DFT results

1. RuW in Pmma, No. 51, on the lattice of WPt: MS-PBEl electronic density of states near the Fermi level (within about 0.2 eV) 1.214 states/eV per atom, average vF 3.484 10⁵ m/s
2. MgBaPH in P6_3mc, No. 186: PET-OMat-S+D3(BJ) (machine-learned potential) (remark: without LO-TO splitting) highest phonon wavenumber at q = 0 (without LO–TO splitting) 1141 cm-1
3. GaNb in Cmcm, No. 63, -1% biaxial strain in the (010) plane: HSEsol computed VBM–CBM gap 0.00 eV
4. Fe5Al3 in Im-3m: HSE06 computed VBM–CBM gap 0.00 eV
5. AlAu3Pd4 in I4/mmm, No. 139: r2SCAN ρ 13.81 g cm⁻³, nearest-neighbor distance averaged over all atoms 2.731 Å, cell parameter a 4.129 Å, c-axis length 14.71 Å, average Au-site bond length (14 nearest neighbors) 2.953 Å
6. CdRuCaH6 in Cm, No. 8, on the lattice of BaRuCdH6: r2SCAN lowest Γ-point phonon frequency excluding acoustic modes (imaginary reported as negative) 64.93 cm-1, average electronic part of the relative permittivity 4.638, static refractive index n(0) averaged over directions 2.154
7. Ba2SbAsO7 in Imma, No. 74: PBEsol (remark: doubtful) average electronic part of the relative permittivity 4.727, static refractive index n(0) averaged over directions 2.174
8. AlZn2Ba2 in C2/m, No. 12: r2SCAN electronic density of states near the Fermi level (within about 0.4 eV) 0.622 states/eV per atom
9. Ga7Zn in Fm-3m, No. 225: PBEsol (remark: without LO-TO splitting) highest phonon wavenumber at q = 0 (without LO–TO splitting) 171 cm-1
10. magnesium aluminate spinel, +0.8% uniaxial strain along [110]: r2SCAN strain energy per atom 0.477 meV atom⁻¹, tension-positive uniaxial stress 2.256 GPa
11. Cu4InEr in F-43m, No. 216, on the lattice of ErAuCu4: WC electronic density of states near the Fermi level (within about 0.2 eV) 3.094 states/eV per atom, DOS spin polarization near EF -89.42 %, largest on-site spin moment 2.527 μB
12. Al2Si2AsP in Cm, No. 8: PBEsol B0 82 GPa